DFT results

DyIrSn (space group P-62m) | r2SCAN | G: 46 GPa | tensile modulus: 123 GPa